Simulation summary

compound & symmetry & system & method & remark & result & experimental value \\
\hline
wurtzite zinc monoxide & - & substitutional iron on the zinc site, charge +1, spin 5/2, about C3v symmetry, nucleus: O with 4 Zn at 1.96 to 1.98 Å, 4.95 Å from the atom with the most spin, mean of 9 alike & PBEsol on HSE06 geometries & - & isotropic hyperfine parameter a for ¹⁷O -0.47 MHz; A$_{dip}$(¹⁷O) (A∥ = A$_{iso}$ + 2A_dip) -0.24 MHz; e²qQ/h for ¹⁷O -0.32 MHz; spin density integrated over the atom's Voronoi cell 0.005 electrons & - \\
reaction Ru(CH2CHCHCH2)(PhEt)* → Ru(cyclo[C(CHCH3)CHCHCHCHCH])(CH2CHCHCH2)* + H* on Ru(0001) precovered with 0.6 PhEt per nm² & - & 1.59 nm² cell, PhEt: ethylbenzene & RPBE//rev-vdW-DF2 & the reactant is unbound in this method, so this means little & activation energy from the adsorbed reactant 0.39 eV & - \\
tetragonal pentamolybdenum trisilicide & - & - & r2SCAN+rVV10//rev-vdW-DF2 & - & ΔH$_f$ -0.41 eV/atom & formation enthalpy -309.8 kJ/mol (tetragonal) \\
reaction IrF6(g) + 3/2 SiHCl3(g) + 3/2 H2(g) → Ir(s) + 3/2 SiF4(g) + 9/2 HCl(g) & - & - & RPBE//rev-vdW-DF2 & this method missed its lab check, putting depositions too far uphill & reaction energy from total electronic energies -9.70 eV; reaction Gibbs energy at 200 °C with all gaseous species at partial pressures of 1 bar -10.99 eV; reaction Gibbs energy at 300 °C with all gaseous species at partial pressures of 1 bar -11.26 eV; reaction Gibbs energy at 400 °C with all gaseous species at partial pressures of 1 bar -11.52 eV & - \\
elemental rhodium (Rh) & Fm-3m & free-standing [100] NW (diameter 0.83 nm), periodic cell containing 15 atoms & PBEsol on rescaled r2SCAN geometries & not checked against measurements & energy per atom relative to the bulk crystal at 0 K 1.312 eV/atom; excess energy normalized by the nominal surface area at 0 K 3.21 J m⁻² & - \\
gas-phase dissociative electron attachment e⁻ + ZnMe(hfac) → ZnMe + hfac⁻ & - & hfac: hexafluoroacetylacetonato & ωB97M-V//ωB97X-D3(BJ) & not checked against measurements & thermochemical reaction threshold ΔE(0 K) 0.46 eV & - \\
copper (Cu) & Fm-3m & manganese replacing copper at the pure edge (1/2)⟨110⟩ dislocation, b = 1/2⟨110⟩, line direction ⟨112⟩, slip plane (111), defect spacing of 8.7 Å along the line & DFT (PBEsol) & the same calculation in r2SCAN missed its lab check & binding energy to the dislocation (positive = attractive) 0.11 eV & - \\
the gas-phase dissociative electron attachment e⁻ + Ni(EtCp)(OH) → Ni(OH) + EtCp⁻ & - & - & B2GP-PLYP-D3(BJ)//ωB97X-D3(BJ) & not checked against measurements; spin-contaminated; an electronic state is unsure & thermochemical reaction threshold ΔE(0 K) 2.07 eV & - \\
reaction MoO(Cp)* → MoO* + (Cp)* on Mo(321) & - & - & r2SCAN+rVV10//rev-vdW-DF2 & the same calculation in rev-vdW-DF2 missed its lab check & activation energy from the adsorbed reactant 0.44 eV & - \\
rutile tin(IV) oxide & P4$_2$/mnm & substitutional arsenic on the tin site, direction-averaged, defect charge +1, carrier-phonon scattering not included & HSE06 (partly with r2SCAN force constants) + T-matrix and Boltzmann transport & the same calculation in r2SCAN missed its lab check on dopants that give free carriers; the defect's scattering is probably a little low & critical defect density n$_c$ for a 10% loss of lattice thermal conductivity (LTC) at 300 K 6.3e+19 cm^-3 & - \\
amorphous In-Ga-Zn oxide (In:Ga:Zn = 3:2:1) & - & O atom (bonded to 1 In, 1 Ga and 1 Zn at 1.81 to 2.07 Å), defect-free, quenched sample 2 & DFT (r2SCAN) & such values missed their lab check; a learned potential made the glass & ¹⁷O quadrupole coupling constant (C_Q) 3.90 MHz; η (EFG) 0.65 & - \\
cobalt metal (Co) & P6$_3$/mmc & freestanding (0001) thin film (t = 1.19 nm), 6 ML thick & r2SCAN on rescaled PBEsol geometries & a lower magnetic state may have been missed & max. site magnetic moment 1.88 μ_B; lowest site magnetic moment (largest moment taken as positive) 1.81 μ_B; signed sum of atomic magnetic moments in the 6-atom cell 11.02 μ_B & - \\
amorphous InGaZnO4 of low density (4.75 g/cm³) & - & O atom (bonded to 1 Ga and 2 Zn at 1.81 to 1.91 Å), defect-free, quenched sample 7 & DFT (r2SCAN) & such values missed their lab check; a learned potential made the glass & ¹⁷O quadrupole coupling constant (C_Q) 5.59 MHz; η (EFG) 0.27 & - \\
wurtzite Al0.75Sc0.25N with Ca on 2.08% of the cation sites and O on 2.08% of the anion sites & - & stress-free, one quasi-random Al35Sc12CaN47O cell & DFT (r2SCAN) & the same calculation in r2SCAN+rVV10 missed its lab check & k_t² 15.8 % & - \\
o-HfO$_2$ (Pca2₁, polar) with 1.56% of O sites vacant and uncompensated & - & free of stress, Hf$_{32}$O$_{63}$ per cell, easiest unconstrained route found for 180° polarization switching in 32 formula units & HSE06 on r2SCAN+rVV10 geometries & - & calculated bandgap (at the transition state) 2.70 eV & - \\
second intermediate in the aqueous cleavage of the Si-N bond of Si(CH3)(NH2)2-NHSiH3 (a cluster model of SiCN) by acid hydrolysis with H3O⁺ & - & 3 further explicit waters, etchant at 1 mol/L, associative path; at this point: adduct & ωB97M-V/SMD//B3LYP-D4 & - & Si-N Wiberg bond order (bond to the leaving group) 0.77; IAO partial charge of the central Si 1.66 e; IAO partial charge of the leaving nitrogen atom -1.17 e; Wiberg bond order of the new Si–O bond 0.51 & - \\
MFM capacitor at V = 0 (film: Pca21 Hf$_{0.5}$Zr$_{0.5}$O$_2$ (111), both electrodes: Ru (0001)) & - & 6 cation planes thick, ordered alloy, hcp Ru strained to fit the film, abrupt single-domain model, polarization counted from cubic fluorite, with Al in place of all the outermost cations and 1/2 O removed for each outermost cation at its top interface & RPBE on r2SCAN+rVV10 geometries & not checked against measurements; such voltages were far off in lab checks, mostly with the wrong sign & built-in voltage (Φ$_{Bn}$,top − Φ$_{Bn}$,bottom)/q at D = 0 0.01 V & - \\
amorphous In-Ga-Zn-O (In:Ga:Zn = 3:1:1) & - & H atom (of a hydroxyl; nearest O at 0.969 and 2.37 Å; its O has In at 2.14 Å (which has 6 O), In at 2.34 Å (6 O), In at 2.43 Å (5 O)) at interstitial H (charge +1; as a hydroxyl; nearest metals In at 2.5 Å, In at 2.8 Å, In at 2.9 Å, In at 3.1 Å and In at 3.1 Å) & DFT (r2SCAN) & such values missed their lab check, which had only other elements; a learned potential made the glass & ²H quadrupolar coupling constant (C_Q) 0.291 MHz; η (EFG) 0.04 & - \\
a stack of α-In2Se3 (fourfold side down), α-In2Se3 (fourfold side up) and α-In2Se3 (fourfold side down) (bottom to top) in AbBcA CbAaC BcCaB stacking & - & sites lettered from the bottom, anions in capitals & DFT (LDA) & not checked against measurements & ΔV (electrostatic potential averaged over atomic sites, layer 2 − layer 1, counted from the bottom) -40.9 mV; ΔV (electrostatic potential averaged over atomic sites, layer 3 − layer 2, counted from the bottom) -6.4 mV & - \\
a free-standing (-111) film of 2 cation layers cut from monoclinic (P21/c) HfO2 & - & with 4 × (O replaced by 2 F) on each face per 44 Å² cell & r2SCAN+rVV10 & not checked against measurements; it may have no barrier to the lower form; only metastable; the k-mesh can miss a band edge & χ (bulk CBM, two-surface average) 5.54 eV & - \\
RuCp2 adsorbed on bare cubic TaN(100), distorted & - & associative (non-dissociative) adsorption at 0.65 nm⁻² & vdW-DF2 & the same calculation in r2SCAN+rVV10 missed its lab check; the thin slab distorts; the surface is metastable, as it has a lower form & adsorption energy E$_{ads}$ (negative = exothermic) -0.56 eV & - \\
α-Al2O3 & R-3c & interstitial Ir, net spin 1 μB at charge 0 and 0 μB at charge -1, in a metastable form at charge 0 & DD-r2SCAN & one charge is never the lowest (negative U); such values missed their lab check & ΔE$_{rel}$ at q = 0, initial geometry q = -1 1.96 eV; S (q = 0, from the q = -1 geometry) 76; energy of the effective phonon mode at charge 0, 1D configuration coordinate for the 0/-1 transition 22 meV; ΔE$_{rel}$ at q = -1, initial geometry q = 0 1.65 eV; S (q = -1, from the q = 0 geometry) 57; energy of the effective phonon mode at charge -1, 1D configuration coordinate for the 0/-1 transition 24 meV & - \\
amorphous In-Ga-Zn oxide (In:Ga:Zn = 2:1:1) & - & Ga atom (bonded to 4 O; 3.45 Å from the defect) at an O vacancy holding one H (charge -1; as H on metal; the missing O was bonded to 2 In and 1 Ga; nearest metals Ga at 1.5 Å, In at 1.7 Å, In at 2.3 Å, Ga at 3.8 Å and In at 3.9 Å) & HSE06 on r2SCAN geometries & such values missed their lab check; a learned potential made the glass; metals trap two of the electrons, and in HSE06 such forms are almost never as stable as charge +1 & quadrupole interaction constant C_Q of the ⁷¹Ga nucleus 20.5 MHz & - \\
W$_2$NiB$_2$ & Immm & crystal structure from r²SCAN, cell edges a, b, c in order of increasing length & DFT (r2SCAN) & - & resistivity–mean free path product for transport along a, constant-λ approximation 17.1 ×10⁻¹⁶ Ω m²; ρ₀λ product along b (constant mean free path approximation) 17.6 ×10⁻¹⁶ Ω m²; (ρ₀λ)_c, constant mean free path 17.9 ×10⁻¹⁶ Ω m²; ρ·λ (constant-MFP model, with ρ taken as 3/Tr σ) 17.6 ×10⁻¹⁶ Ω m² & - \\